Simulation summary

- monoclinic Na2Hf3ZrN6 in No. 8: SOGGA (remark: doubtful) electron band mass 0.71 m0
- monoclinic Au4CuIn in No. 12, at the lattice parameters of Au4AgIn: optB86b-vdW density of electronic states g(E) within roughly 0.2 eV on either side of the Fermi level 0.330 states/eV per atom
- tetragonal RbK2ReO4 in No. 82, (001) in-plane biaxial strain of -0.8%: DFT-LDA calculated band gap Eg 1.93 eV
- cubic Si4C3Ge in No. 215, under an applied pressure of 3 GPa: WC+SOC density of electronic states g(E) within roughly 0.2 eV on either side of the Fermi level 0.135 states/eV per atom
- hexagonal Mg4Pt2SnGe in No. 187: DFT (r2SCAN) formation energy from the elements -0.58 eV atom⁻¹
- orthorhombic BaEuIr2Ge6 in No. 38: DFT (PBEsol) bulk modulus B 98 GPa
- tetragonal ZnMoPt6 in No. 123: LDA (VWN)+SOC density of electronic states g(E) within roughly 0.2 eV on either side of the Fermi level 0.657 states/eV per atom
- Nb3VW2 in P3m1: RPA@r2SCAN formation energy from the elements 0.00 eV atom⁻¹